DFT results

crystal, case, theory, remark, core-level O 1s binding-energy shift (relative to its element's mean in the defect-free film) [eV]
amorphous InGaZnO4, "O atom (neighbours Ga at 1.79 Å (which has 4 O), Ga at 1.80 Å (4 O); 2.88 Å from the defect) at an O vacancy holding one H (charge -1; as H on metal; the missing O was bonded to 1 In, 1 Ga and 1 Zn; nearest metals Zn at 2.0 Å, In at 2.1 Å, Ga at 2.2 Å, Ga at 2.6 Å and Ga at 2.9 Å)", HSE06 ΔSCF on r²SCAN geometries, "not checked against measurements; a learned potential made the glass; it may ionize in a larger cell; metals trap two of the electrons, and in HSE06 such forms are almost never as stable as charge +1; without the cell's charged background, about 0.2 eV higher per unit of positive charge", -0.49